Computed values

formula, system, theory, remark, Hf 4f binding energy shift with respect to the average peak position within the monoclinic HfO2 without the defect [eV]
m-HfO2(001) on a-SiO2, Hf atom (bonded to 6 O at 1.93 to 2.23 Å and 1 H at 2.10 Å; bonded to the added H; 1.3 Å into the monoclinic HfO2 from the interface) at interstitial H (charge -1; 0.5 Å into the amorphous SiO2 from the interface) in a stack, r2SCAN ΔSCF on HSE06 geometries, atoms' shifts narrowly missed their lab check; one small model of the interface; the frozen core made Hf's shifts 21% too large in test molecules, -0.47